Q: What does r²SCAN+rVV10 on r²SCAN geometries give for the recoil ejection of SiBr3(SiH) from the surface of HBr-modified Si(100) (6.8 HBr nm⁻² added to the bare p(2×2) buckled-dimer surface) (SiBr3(SiH) recoiling as a unit along the outward normal, bound to the surface by 2 Si–Si bonds, its Si initially 3.10 Å below the uppermost atom, 1.18 nm² supercell at 0 K) (remark: the same calculation in r2SCAN missed its lab check on differences between elements' cohesive energies)?
A: The E_removal (neutral SiBr3(SiH) to infinite separation, unrelaxed) is 5.10 eV.

Q: What does HSE06 on r²SCAN geometries give for the recoil ejection of Cl from the surface of Si0.5Ge0.5(100)-(2×1) with one H on each dimer atom, then H replaced by Cl at 3.3 per nm² (PKA: outermost Cl with 1 Cl–Si bond to the surface, direction: outward normal, cell: 1.22 nm², temperature: 0 K) (remark: not checked against measurements)?
A: The unrelaxed removal energy of neutral Cl (all atoms fixed) is 4.16 eV.

Q: What does PBEsol on r²SCAN geometries give for the recoil ejection of HfF4 from the surface of reconstructed m-HfO2(001) (initially bare) with 5.7 per nm² of O→2 F substitutions (HfF4 kicked as a unit along the outward surface normal, shared ligands included, bound by 3 Hf-O and 3 F-Hf bonds, Hf 1.69 Å below the topmost atom, 1.06 nm² supercell, T = 0 K) (remark: not checked against measurements)?
A: The E_removal (neutral HfF4 to infinite separation, unrelaxed) is 9.97 eV.

Task: estimate the r²SCAN+rVV10 on r²SCAN geometries result for the recoil ejection of NH from the surface of initially bare β-Si3N4(10-10), then modified (added HF: 0.8 per nm²) (NH launched as a whole along the outward normal, its N having 2 bonds to surface Si and lying 2.06 Å below the outermost atom, 1.32 nm² surface cell, T = 0 K) (remark: not checked against measurements).
Answer: E_removal (neutral NH to infinite separation, unrelaxed) 7.14 eV

Task: estimate the r2SCAN result for the recoil ejection of H from the surface of H/Mo(110) at a coverage of 7.2 atoms/nm² (outermost surface H, 3-fold coordinated to Mo, kicked straight out along the normal, lateral cell area 0.84 nm², 0 K) (remark: this method missed its lab check on differences between elements' cohesive energies).
Answer: unrelaxed removal energy of neutral H (all atoms fixed) 3.21 eV

Task: estimate the r²SCAN+rVV10 on r²SCAN geometries result for the recoil ejection of SO from the surface of MoS2 monolayer after addition of O at an areal density of 8.6 per square nanometre (SO launched as a whole along the outward normal, its S having 2 bonds to surface O and lying 3.25 Å below the outermost atom, 1.40 nm² surface cell, T = 0 K) (remark: not checked against measurements).
Answer: E_removal (neutral SO to infinite separation, unrelaxed) 4.83 eV

Q: What does PBEsol on r²SCAN geometries give for the recoil ejection of Cl from the surface of initially bare Cu(110), then modified (added Cl: 8.4 per nm²) (kick along the outward normal to the Cl atom, which has 3 Cl-Cu bonds to the surface and lies 0.41 Å below the highest atom, 0.72 nm² cell at 0 K) (remark: the same calculation in r2SCAN missed its lab check on differences between elements' cohesive energies)?
A: The unrelaxed removal energy of neutral Cl (all atoms fixed) is 3.40 eV.

Task: estimate the PBEsol on r²SCAN geometries result for the recoil ejection of TiO2 from the surface of initially bare TiN(100), then modified (N replaced by 2 O: 1.4 per nm²) (kick along the outward normal to the group TiO2 as a whole with ligands that it shared with its neighbours, which has 4 Ti-N and 4 O-Ti bonds to the surface and whose Ti lies 1.65 Å below the highest atom, 0.71 nm² cell at 0 K) (remark: not checked against measurements).
Answer: E_removal (neutral TiO2 to infinite separation, unrelaxed) 11.71 eV